Calculated properties

| Compound | Space group | System | Method | Energy of formation [eV/atom] |
|---|---|---|---|---|
| Co$_{2}$WAl | Fm-3m, no. 225 | - | r²SCAN | -0.19 |
| Cs$_{2}$BiCuI$_{6}$ | R3m, no. 160 | - | r²SCAN | -0.98 |
| GeSbI$_{2}$ | R-3m, no. 166 | - | r2SCAN+rVV10 | -0.22 |
| Ti$_{2}$Fe$_{3}$Al$_{2}$ | P6/mmm, no. 191 | - | GGA-PBE | -0.25 |
| NdPtGe | Pnma | - | GGA-PBE | -1.05 |
| NaZn$_{4}$TlSb$_{4}$ | I4, no. 79 | - | r²SCAN | -0.13 |
| orthorhombic Cu$_{2}$ZnSiS$_{4}$ | - | - | r²SCAN | -0.68 |
| TaBe$_{2}$B$_{5}$ | P-4m2, no. 115 | - | r²SCAN | 0.02 |
| Ca$_{2}$Hf$_{3}$Ta$_{2}$O$_{13}$ | P1, no. 1 | - | r²SCAN | -3.45 |
| La$_{3}$Rh$_{3}$B$_{2}$ | P-62m, no. 189 | spin-unpolarized | r²SCAN | -0.54 |
| Cu3ScGeSe4 | P-43m | - | r²SCAN | -0.49 |
| Cs$_{2}$Mg$_{3}$Se$_{4}$ | Ibam, no. 72 | spin-unpolarized | GGA-PBE | -1.31 |
| half-Heusler LiCdSb | - | - | r2SCAN+rVV10 | -0.38 |
| RbY$_{2}$SbS$_{5}$ | P3, no. 143 | - | r2SCAN+rVV10 | -1.66 |
| BrCl | Cmcm, no. 63 | - | HSEsol | -0.04 |
| CsHIF$_{7}$ | P-1, no. 2 | - | GGA-PBE | -1.91 |